Calculated properties

Task: estimate the transition-state theory on rev-vdW-DF2//r2SCAN+rVV10 result for bis(ethylbenzene)molybdenum adsorbed on a full inhibitor layer of (dimethylamino)trimethylsilane (bound by SiMe3(NMe2) + H* → SiC3H9* + C2H7N; 2.7 per nm²), less one molecule per cell, on a-Al2O3 slab with 7.2 surface OH per nm² (1.11 nm² cell) (remark: not checked against measurements; crowded by its periodic images; one patch of a glass that a learned potential made; the slab has a lower form; with estimated vibrations).
Answer: Arrhenius activation energy E_a,des for desorption of the intact molecule, T = 250 °C 0.72 eV, common logarithm of k_des in s⁻¹ for the molecularly adsorbed species leaving intact at 150 °C 9.9, common logarithm of k_des in s⁻¹ for the molecularly adsorbed species leaving intact at 250 °C 11.6 and common logarithm of k_des in s⁻¹ for the molecularly adsorbed species leaving intact at 350 °C 12.6

Task: estimate the ωB97X-D3(BJ) result for the protolytic elimination of CH4 from Zn(CH3)2 + CH3OH to form Zn(CH3O)(CH3) in the gas phase.
Answer: Zn-O distance (new bond, first product) 1.78 Å, Mayer bond order of the first product's new zinc–oxygen bond 0.89, partial atomic charge (Hirshfeld) on Zn in product 1 0.55 e, length of the newly formed H–C bond in the second product 1.10 Å and second-product Mayer bond order for the newly created H–C bond 1.00

Q: What does rev-vdW-DF2 give for an ordered monolayer of the sulfonic acid C8H18O3S (R-SO3H → RSO3* + ½ H2, R = octyl) on Ru(0001) (clean surface) (3.97 molecules per nm², 1 per cell) (remark: this kind of calculation missed its lab check; such changes were mostly too negative)?
A: The ΔΦ is -2.91 eV.

Task: estimate the PBE0-D3(BJ) result for the gas-phase reaction AsEt → As + Et.
Answer: bond dissociation enthalpy at 298 K 222.9 kJ mol⁻¹ and reaction entropy at 298 K and 1 bar 131 J/(mol K)

Q: What does HSE06 hybrid DFT give for a C dangling bond (backed by three C, a C on a Si site of the top layer) near the interface of SiO2 on the polar faces of 4H-SiC (model 4) (1.1 Å into the 4H-SiC from interface 1, the Si face, (0001), of 4H-SiC against SiO2) (remark: one site in one model)?
A: The net spin polarization N↑ − N↓ in charge state +1 is 0.00 μB, the shortest bond length of the C atom, to C, charge state +1 is 1.52 Å and the IAO atomic charge of C for the defect in charge state +1 is 0.25 e.

Q: What does r2SCAN meta-GGA give for an O atom (bonded to 1 In and 3 Zn; 2.87 Å from the defect) at interstitial H (charge +1; as a hydroxyl; nearest metals Zn at 2.4 Å, Zn at 2.4 Å, Zn at 2.4 Å, In at 2.5 Å and In at 2.7 Å) in amorphous InZnO_x (In/Zn = 1/3) (remark: not checked against measurements; a learned potential made the glass; without the cell's charged background, about 0.2 eV higher per unit of positive charge; with the core hole its sign may differ)?
A: The O 1s binding energy shift in the initial-state approximation, relative to the O mean in the pristine film is 0.26 eV and the ΔE_B(O 1s, initial state) with respect to the same site in the defect-free cell is 0.05 eV.

Task: estimate the DFT (PBEsol) result for interstitial nitrogen at the commensurate Ti(0001)/Al3Sc(111) interface (one solute atom per 0.87 nm², matched at 1:4 surface cells, rotated by 0°, Ti strained by -1.6% and -1.6%) (remark: the same calculation in r2SCAN missed its lab check; an idealized interface, with no sites tried inside the Ti; a lower, rearranged form isn't counted; the conductor would break within itself first).
Answer: solute-induced change in the work of separation per solute atom in the Rice-Wang model, solute on the Al3Sc side after fracture (negative = embrittling) 1.19 eV

Task: estimate the LAK on r2SCAN geometries result for a Zn atom (bonded to 4 O; 3.97 Å from the defect) at an O vacancy holding two H (charge +2; as one H on metal and a hydroxyl; the missing O was bonded to 1 Ga and 3 Zn; nearest metals Ga at 1.7 Å, Zn at 2.1 Å, Zn at 2.2 Å, Zn at 2.7 Å and Ga at 3.0 Å) in amorphous oxide with a metal composition of In:Ga:Zn = 1:3:2 (remark: such values missed their lab check; a learned potential made the glass; includes a lasting rearrangement of the glass).
Answer: electric quadrupole interaction constant C_Q(⁶⁷Zn) -27.3 MHz

Task: estimate the r2SCAN meta-GGA result for Y on Si's site in 3C-SiC [F-43m] (remark: the spin is unsure).
Answer: number of unpaired electrons (q = +1) 2, number of unpaired electrons (q = 0) 1, number of unpaired electrons (q = -1) 0.0 and Y local moment for q = 0 (PAW sphere) 0.19 μB

Task: estimate the r2SCAN meta-GGA result for Zr on Y's site in cubic Y2O3 [Ia-3] (charge +1, on the Y site with 6 O at 2.25 to 2.33 Å, atom: Y with 6 O at 2.25 to 2.37 Å, 3.5 Å from the defect).
Answer: Y Bader charge q (ground state) 2.21 e and defect-induced change in the Bader charge on yttrium 0.00 e

Task: estimate the transition-state theory on ωB97M-V//r2SCAN+rVV10 result for the reaction Si-H* + Si2H6 → Si-SiH3* + SiH4 on H-passivated Si(100)-2×1 with each dimer atom bonded to one H (1.18 nm² cell, gas at 10 Pa) (remark: r2SCAN+rVV10 missed its lab check on sticking probabilities).
Answer: Arrhenius activation energy for reaction from the adsorbed state (250 °C) 2.58 eV, log10 of the rate constant from the adsorbed state in s⁻¹ at 250 °C -12.4, log10(k_rev/s⁻¹) at 250 °C -14.1 and log10 of the reaction probability per surface collision at 250 °C -24.3

Task: estimate the ωB97M-V/SMD//B3LYP-D4 result for the first transition state in the aqueous cleavage of the Si-Si bond of SiH2-SiH2 in the ring SiH2(SiH2)3 (a cluster model of amorphous silicon) by HF (3 further explicit waters, etchant at 1 mol/L, associative path; at this point: Si-F forms and 2 H transfers).
Answer: Wiberg index of the scissile Si–Si bond to the leaving group 0.78, q_IAO(central Si) 0.52 e, partial charge on the leaving silicon from intrinsic atomic orbital analysis 0.03 e and Wiberg index for the partially formed Si-F bond 0.29